Task: estimate the PBEsol result for rutile-type TiO$_{2}$ with 1 Zr substituted for Ti per 8 formula units ((001) epilayer with 0% strain along both in-plane directions, space group C2/m, axes as in undistorted rutile, ordered a ≤ b) (remark: the same calculation in r2SCAN+rVV10 missed its lab check; r2SCAN+rVV10 missed a lab check of how strain shifts anatase's soft mode; undoped rutile TiO2 comes out much too soft).
Answer: soft-mode frequency along a 31 cm-1, soft-mode frequency along b 31 cm-1, soft-mode frequency along c 71 cm-1, soft-mode share of the ionic permittivity along a 0.11, soft-mode share of the ionic permittivity along b 0.11 and soft-mode share of the ionic permittivity along c 0.64